First-principles data

LDA run on V3WS8 (Imm2) finished: magnetization M = 0.08 μB/atom
PBEsol run on spinel magnesium thiochromite (remark: without LO-TO splitting) finished: highest-frequency Γ mode without LO–TO splitting = 381 1/cm
PBEsol run on NaLaHf2O6 (Amm2), on the lattice of NaLaPb2O6 finished: mean nearest-neighbour (NN) spacing = 2.150 Å, average Hf-site bond length (6 nearest neighbors) = 2.130 Å
PBE run on ordered Hf0.25Zr0.75C (C2/m), ε_biax = -3% in the (010) plane finished: length of lattice vector a = 10.68 Å, b = 3.376 Å, lattice parameter c = 5.577 Å, crystal density = 8.390 g/cm³, mean nearest-neighbour (NN) spacing = 2.273 Å, shortest Zr nearest-neighbour distance = 2.277 Å
PBEsol run on InN3Sc2 (C2/m) finished: length of lattice vector a = 16.61 Å, b = 3.212 Å, lattice parameter c = 5.560 Å, crystal density = 5.851 g/cm³, mean nearest-neighbour (NN) spacing = 2.234 Å, lattice parameter β (conventional cell) = 109.1 °
PBE run on Ge2PbSi (R3m) finished: formation energy from the elements = 0.24 eV/atom
PBEsol run on Hf3ZrO8 (I-42m) finished: volume = 10.9 Å^3/atom
SevenNet-l3i5 (machine-learned potential) run on VTaC2 (P4/mmm) finished: bulk modulus B_0 = 318 GPa